r2SCAN run on zinc-blende GaP (F-43m), vacancy of P, charge +1, atom: P with 4 Ga at 2.31 to 2.39 Å, 3.9 Å from the defect (remark: the vacancy's electrons may be shared out unevenly) finished: Bader charge of P (ground state) = -0.78 e, change in the Bader charge of P (from the perfect crystal) = 0.02 e
r2SCAN on r2SCAN+rVV10 geometries run on bare InP (110) substrate, surface P atom (bonded to H and 3 In; 0.4 Å below the adsorbate-free surface's top heavy atom) beside reacted HBr (split into Br (on In) and H (on P)), θ = 0.68 nm⁻² (remark: other products may be lower) finished: Bader charge of P (ground state) = -0.19 e, Bader charge of P (with the core hole, counting its charge) = -0.58 e
r2SCAN (VASP) run on SiC (P63mc), P on Si's site at the stacking fault (4,1) on (0001), 4H polytype, Zhdanov numbers counted towards the Si face, charge +1 finished: Bader charge of P (on the site nearest the fault plane) = 2.1 e, shortest P-C distance (on the site nearest the fault plane) = 1.819 Å, displacement of P off its site (on the site nearest the fault plane) = 0.00 Å, Bader charge of P (far from the fault) = 2.1 e, shortest P-C distance (far from the fault) = 1.817 Å, displacement of P off its site (far from the fault) = 0.00 Å
r2SCAN run on CuAl2 (I4/mcm), P_i defect, lowest-energy site, P coordinated by 4 Al finished: Bader charge of P = -2.09 e, Bader volume of P = 23.9 Å³
r2SCAN run on Cu (Fm-3m), P on Cu's site at the top of the slip by 1/2[1-10] on (110) finished: Bader charge of P (on the site nearest the fault plane) = -0.55 e, distance from P to its nearest atom (on the site nearest the fault plane) = 2.285 Å, Bader charge of P (far from the fault) = -0.57 e, distance from P to its nearest atom (far from the fault) = 2.529 Å, relaxation volume (far from the fault) = 1.2 Å³
r2SCAN run on wurtzite GaN (P63mc), P on N's site next to interstitial N, charge +1, atom: P with 2 N at 1.74 to 1.78 Å and 4 Ga at 2.11 to 2.67 Å, part of the defect finished: Bader charge of P (ground state) = 0.91 e
r2SCAN run on diamond-cubic Ge (Fd-3m), C on Ge's site next to P on Ge's site, at the measured lattice, charge -1, atom: P with 3 Ge at 2.36 to 2.37 Å, part of the defect finished: Bader charge of P (ground state) = -0.51 e
r2SCAN run on NiSi (Pnma), P interstitial migration, at rest P takes a site of Ni and pushes that atom out, at the highest saddle for diffusion along [010], P next to 4 Si and 6 Ni finished: Bader charge of P = -1.36 e, Bader volume of P = 13.9 Å³